At the HSE level, Li2SOH2 [Pmn21] shows an energy of mixing ΔE_mix (reference states: LiOH and LiSH, both in space group Ama2) of 31.48 meV per atom.